{"formula": "interstitial H atom close to the interface of amorphous HfO₂ with single-layer WSe₂", "case": "0.3 Å into the monolayer WSe2 from interface 1, bonded to 1 O at charge +1, bonded to 1 Hf at charge -1", "xc": "HISS", "remark": "one site in one model; its depth differs with its charge; the same calculation in HSE06 missed its lab check", "transition level above valence band of monolayer WSe2 (+1/-1) [eV]": 1.41}